1. Mn3Ta5 [P4/mmm]: DFT-r2SCAN E_form -0.09 eV atom⁻¹
2. In2Mg6N [P4/mmm]: DFT-r2SCAN magnetic moment 0.00 μ_B/atom